Formula, Case, Functional, Remark, Result
0.25 ML O(fcc)/Ir(111)-(2×2), "C atom (bonded to H, 2 C and Ru, and to Ir of the surface) of intact adsorbed RuCp2, adsorbed at an areal density of 0.98/nm²", PBEsol ΔSCF on r2SCAN+rVV10 geometries, "not checked against measurements; partly dissociated, with a bond stretched by over 18%", "C 1s CLS (reference: C bonded to H, 2 C and Ru in RuCp2 gas, adsorbate-free surface WF added) 0.64 eV"
"Si3N4(0001) (β phase, NH2: 6.0 nm⁻², NH: 6.0 nm⁻²)", "C atom (in C6H18N3Zr; bonded to 3 H and N; one of 6 alike) of the adsorbed product of the step N-H* + Zr(NMe2)4 → N-Zr(NMe2)3* + HNMe2, adsorbed at an areal density of 0.67/nm²", r2SCAN ΔSCF on r2SCAN+rVV10 geometries, not checked against measurements; the product may have lower forms, C 1s BE shift vs. C bonded to 3 H and N in TDMAZ vapor -1.81 eV; initial-state ΔBE of C 1s (reference: C bonded to 3 H and N in Zr(NMe2)4 vapor) -0.97 eV; final-state (screening) part of the C 1s shift (relative to C bonded to 3 H and N in gaseous Zr(NMe2)4) -0.84 eV
hydroxylated α-Al2O3(0001) surface with 15.3 bridging OH groups per nm², "C atom (bonded to H and 2 C; one of 5 alike) of intact adsorbed MgCp2, adsorbed at an areal density of 0.73/nm²", HSE06 ΔSCF on r2SCAN+rVV10 geometries, "not checked against measurements; partly dissociated, with a bond stretched by over 18%", "C 1s core-level shift (CLS) referenced to the C atom with H, 2 C and Mg neighbors in an isolated MgCp2 molecule -2.82 eV"
adsorbate-free Mo(110), "C atom (in C2H5; bonded to 2 H and C, and to 3 Mo of the surface) of reacted GaEt3 (split into C4H10Ga (on Mo) and C2H5 (on Mo)), adsorbed at an areal density of 0.89/nm²", RPBE ΔSCF on r2SCAN+rVV10 geometries, not checked against measurements; other products may be lower, "core-level C 1s binding-energy shift (relative to C bonded to 2 H, C and Ga in gaseous GaEt3, after adding the adsorbate-free surface's work function) -0.36 eV"